{"formula": "Ni-terminated MnP-type NiSi(101) with a flat, clean surface", "case": "cut with its top layer 0.21 Å above the next (Si) layer, primitive surface cell", "xc": "r²SCAN + Boltzmann transport", "remark": "this method missed its lab check on pure metals", "surface diffuseness 1 − p (0 = fully specular)": 0.488, "(ρ_film − ρ_0)·t/2 for a thick film with two identical surfaces, averaged over current directions [μΩ cm nm]": 13.13, "surface-scattering contribution to the resistivity–thickness product per surface, thick-film limit, current along [010] [μΩ cm nm]": 10.97, "surface-scattering contribution to the resistivity–thickness product per surface, thick-film limit, current along [101̄] [μΩ cm nm]": 15.29, "diffuse scattering fraction 1 - p before relaxation (0 for specular scattering)": 0.526, "dρ/d(1/t) per surface in the thick-film limit for specularity parameter p = 0 [μΩ cm nm]": 26.90}
{"formula": "Pd/Si-terminated Fe2P-type Pd2Si(0001) with one adsorbed H atom per cell", "case": "cut with its top layer 1.75 Å above the next (Pd/Si) layer, termination variant 1, 145 Å² surface cell", "xc": "r²SCAN + Boltzmann transport", "remark": "this method missed its lab check on pure metals", "surface diffuseness 1 − p (0 = fully specular)": 0.224, "resistivity size-effect coefficient per surface, Δρ × t, thick-film limit [μΩ cm nm]": 11.18, "per-defect diffuse scattering cross section [Å²]": 23.7, "Δ(ρt) relative to the clean surface, per defect per nm² [μΩ cm nm]": 11.81}
{"formula": "fcc Cu(111) with one substitutional Si atom per cell in its top layer", "case": "surface unit cell of area 89 Å²", "xc": "LAK + Boltzmann transport", "remark": "the same calculation in r2SCAN missed its lab check", "surface diffuseness 1 − p (0 = fully specular)": 0.458, "resistivity size-effect coefficient per surface, Δρ × t, thick-film limit [μΩ cm nm]": 5.38, "per-defect diffuse scattering cross section [Å²]": 22.6, "Δ(ρt) relative to the clean surface, per defect per nm² [μΩ cm nm]": 2.66}
{"formula": "bare, flat fcc Ir(211) surface", "case": "smallest surface unit cell", "xc": "PBEsol + Boltzmann transport", "remark": "the same calculation in r2SCAN missed its lab check", "surface diffuseness 1 − p (0 = fully specular)": 0.670, "(ρ_film − ρ_0)·t/2 for a thick film with two identical surfaces, averaged over current directions [μΩ cm nm]": 4.52, "surface-scattering contribution to the resistivity–thickness product per surface, thick-film limit, current along [011̄] [μΩ cm nm]": 3.61, "surface-scattering contribution to the resistivity–thickness product per surface, thick-film limit, current along [11̄1̄] [μΩ cm nm]": 5.43, "diffuse scattering fraction 1 - p before relaxation (0 for specular scattering)": 0.681, "dρ/d(1/t) per surface in the thick-film limit for specularity parameter p = 0 [μΩ cm nm]": 6.75}
{"formula": "MoO₃-capped bcc Mo(110), thin cap generated by melt-quench", "case": "layer atom density 43 per nm², sample mean (N = 2), simulation cell area 112 Å²", "xc": "PBEsol + Boltzmann transport", "remark": "the same calculation in r2SCAN missed its lab check; a learned potential made the layer; a lower electronic state was found but not used", "surface diffuseness 1 − p (0 = fully specular)": 0.643, "(ρ_film − ρ_0)·t/2 for a thick film with two identical surfaces, averaged over current directions [μΩ cm nm]": 6.59, "surface-scattering contribution to the resistivity–thickness product per surface, thick-film limit, current along [001] [μΩ cm nm]": 8.02, "surface-scattering contribution to the resistivity–thickness product per surface, thick-film limit, current along [11̄0] [μΩ cm nm]": 5.13}
{"formula": "single Ru atom adsorbed on the fcc Rh(100) surface in each periodic cell", "case": "surface unit cell of area 116 Å²", "xc": "r²SCAN + Boltzmann transport", "remark": "this method missed its lab check; a lower electronic state was found but not used", "surface diffuseness 1 − p (0 = fully specular)": 0.649, "resistivity size-effect coefficient per surface, Δρ × t, thick-film limit [μΩ cm nm]": 4.32, "per-defect diffuse scattering cross section [Å²]": 27.7, "Δ(ρt) relative to the clean surface, per defect per nm² [μΩ cm nm]": 1.84}
{"formula": "(100) surface of CsCl-type NiAl with one H atom per periodic cell adsorbed on its terminating Al plane", "case": "surface unit cell of area 131 Å²", "xc": "LAK + Boltzmann transport", "remark": "the same calculation in r2SCAN missed its lab check on pure metals", "surface diffuseness 1 − p (0 = fully specular)": 0.055, "resistivity size-effect coefficient per surface, Δρ × t, thick-film limit [μΩ cm nm]": 0.62, "per-defect diffuse scattering cross section [Å²]": 4.4, "Δ(ρt) relative to the clean surface, per defect per nm² [μΩ cm nm]": 0.50}
{"formula": "Si-terminated (111) surface of fluorite NiSi₂ after random deposition of 4.0 Cl atoms/nm² and annealing", "case": "151 Å² surface cell, as-cut distance 0.78 Å from the topmost layer to the (Ni) layer beneath, average of 2 structures", "xc": "r²SCAN + Boltzmann transport", "remark": "this method missed its lab check on pure metals; the samples are probably one ordered structure", "surface diffuseness 1 − p (0 = fully specular)": 0.589, "resistivity size-effect coefficient per surface, Δρ × t, thick-film limit [μΩ cm nm]": 17.87}
{"formula": "CsCl-type OsAl(110) with a flat, clean surface", "case": "primitive surface cell", "xc": "PBEsol + SOC + Boltzmann transport", "remark": "the same calculation in r2SCAN missed its lab check on pure metals; the bare face reconstructs in a wider cell", "surface diffuseness 1 − p (0 = fully specular)": 0.417, "(ρ_film − ρ_0)·t/2 for a thick film with two identical surfaces, averaged over current directions [μΩ cm nm]": 4.85, "surface-scattering contribution to the resistivity–thickness product per surface, thick-film limit, current along [001] [μΩ cm nm]": 1.51, "surface-scattering contribution to the resistivity–thickness product per surface, thick-film limit, current along [11̄0] [μΩ cm nm]": 8.18, "diffuse scattering fraction 1 - p before relaxation (0 for specular scattering)": 0.414, "dρ/d(1/t) per surface in the thick-film limit for specularity parameter p = 0 [μΩ cm nm]": 11.63}
{"formula": "IrAl(110) in the CsCl structure with 15.8 × 10^14 O atoms/cm², deposited at random and then annealed", "case": "2-sample average, 101 Å² lateral cell", "xc": "r²SCAN + Boltzmann transport", "remark": "this method missed its lab check on pure metals; a wider cell would probably scatter more", "surface diffuseness 1 − p (0 = fully specular)": 0.497, "(ρ_film − ρ_0)·t/2 for a thick film with two identical surfaces, averaged over current directions [μΩ cm nm]": 21.59, "surface-scattering contribution to the resistivity–thickness product per surface, thick-film limit, current along [001] [μΩ cm nm]": 15.04, "surface-scattering contribution to the resistivity–thickness product per surface, thick-film limit, current along [11̄0] [μΩ cm nm]": 27.90}
{"formula": "(110) surface of fluorite AuAl₂ with one F adatom per cell", "case": "surface unit cell of area 153 Å²", "xc": "r²SCAN + Boltzmann transport", "remark": "this method missed its lab check on pure metals; the bare face reconstructs in this cell", "surface diffuseness 1 − p (0 = fully specular)": 0.398, "(ρ_film − ρ_0)·t/2 for a thick film with two identical surfaces, averaged over current directions [μΩ cm nm]": 7.06, "surface-scattering contribution to the resistivity–thickness product per surface, thick-film limit, current along [11̄0] [μΩ cm nm]": 5.40, "surface-scattering contribution to the resistivity–thickness product per surface, thick-film limit, current along [001] [μΩ cm nm]": 8.68, "per-defect diffuse scattering cross section [Å²]": 17.4, "Δ(ρt) relative to the clean surface, per defect per nm² [μΩ cm nm]": 3.09}
{"formula": "L10 TiAl(111) under a thin melt-quenched Al2O3 layer", "case": "layer atom density 49 per nm², sample mean (N = 2), simulation cell area 111 Å²", "xc": "r²SCAN + Boltzmann transport", "remark": "this method missed its lab check on pure metals; a learned potential made the layer", "surface diffuseness 1 − p (0 = fully specular)": 0.899, "(ρ_film − ρ_0)·t/2 for a thick film with two identical surfaces, averaged over current directions [μΩ cm nm]": 16.40, "surface-scattering contribution to the resistivity–thickness product per surface, thick-film limit, current along [11̄0] [μΩ cm nm]": 11.63, "surface-scattering contribution to the resistivity–thickness product per surface, thick-film limit, current along [112̄] [μΩ cm nm]": 21.17}